Q: What does DFT (PBEsol) give for YLuF6 (Fm-3m)?
A: The formation energy is -4.0 eV atom⁻¹.

Task: estimate the r2SCAN meta-GGA result for Ir2Rh(001) surface (Immm, orthorhombic) (8.1-Å-thick slab).
Answer: computed band gap Eg 0.0 eV

Q: What does DFT-LDA give for rhenium incorporated on the manganese sublattice (Re_Mn) in CrMnV3 (C2/c, monoclinic) (substituted fraction x = 1/6) (remark: doubtful: it includes the strain energy of another functional's geometry)?
A: The substitution energy is 0.0 eV.

Task: estimate the PET-OMat-S+D3(BJ) (machine-learned potential) result for Hg substituting for Sb in La2CuSbS5 (Ima2) (1 in 4).
Answer: substitution energy 1.5 eV

Task: estimate the DFT (PBEsol) result for Pt5Ti (Cmmm, orthorhombic).
Answer: ΘD (elastic) 319.0 K

Task: estimate the TM result for Hf substituting for Y in YNi3Zn2 (Cmmm) (1 in 6).
Answer: density of states within about 0.4 eV of the Fermi energy 0.643 states/eV per atom

Task: estimate the optB88-vdW result for BaLa2Zn3(110) surface (P4/mmm, tetragonal) (5.3-Å-thick slab) (remark: doubtful: it includes the strain energy of another functional's geometry).
Answer: surface energy σ 1.0 J m⁻²

Q: What does MS-PBEl give for a neutral tin vacancy (VSn) in AlHf5Sn2 (C2/c, monoclinic) (32-atom cell, chemical potentials of the pure elements) (remark: doubtful: it includes the strain energy of another functional's geometry)?
A: The defect formation energy is 3.6 eV.

Q: What does DFT (PBEsol) give for O5Sc2Sr2(110) surface (C2/m, monoclinic) (7.7-Å-thick slab)?
A: The computed direct band gap is 2.870 eV.

Task: estimate the HSE06 hybrid DFT result for a neutral Zr-on-Y antisite in Y2ScZr3N6 (C2/m) (36-atom cell).
Answer: density of states within about 0.4 eV of the Fermi energy 0.195 states/eV per atom

Task: estimate the DFT (PBEsol) result for AlGeIr2Mn2Ti2 (P-4m2, tetragonal).
Answer: density of states within about 0.4 eV of the Fermi energy 0.784 states/eV per atom, spin polarization P close to the Fermi level -36.37 % and maximum atom-resolved spin moment 0.419 μB

Task: estimate the r2SCAN meta-GGA result for a neutral Al-on-Sc antisite in YSc2Al (P4/mmm) (32-atom cell).
Answer: density of states within about 0.4 eV of the Fermi energy 1.105 states/eV per atom

Q: What does r2SCAN meta-GGA give for lead incorporated on the silicon sublattice (PbSi) in BaCuP3Si2 (P21/m, monoclinic) (substituted fraction x = 1/8)?
A: The cell length a is 4.660 Å, the cell length b is 10.33 Å, the c-axis length is 6.967 Å, the average nearest-neighbor distance at the 4-coordinate dopant site is 2.634 Å and the relative change in volume per atom is 3.792 %.

Q: What does r2SCAN meta-GGA give for the (100) surface of Pd8CuIn2 (C2/m) (6.7 Å film)?
A: The work function Φ is 4.4 eV.

Task: estimate the r²SCAN+rVV10+SOC result for AuGa6Ru5(001) surface (Immm, orthorhombic) (12.7-Å-thick slab).
Answer: work function Φ 4.9 eV

Task: estimate the PET-MAD-S 1.6 (machine-learned potential) result for a neutral ruthenium vacancy (VRu) in RuSb3Zr5 (P63/mcm, hexagonal) (36-atom cell, chemical potentials of the pure elements).
Answer: defect formation energy 0.4 eV